{"formula": "diamond cubic Si", "sg": "Fd-3m", "case": "defect pair of interstitial C and substitutional Ga, charge 0, spin 1/2, about C2v symmetry, nucleus: Si with 4 Si at 2.34 to 2.36 Å, 5.25 Å from the atom with the most spin, mean of 4 alike", "xc": "PBEsol on HSE06 geometries", "remark": "the isotropic part lacks core polarization", "isotropic ²⁹Si hyperfine coupling a [MHz]": -13.8, "axial ²⁹Si hyperfine coupling b (A∥ = a + 2b) [MHz]": -1.39}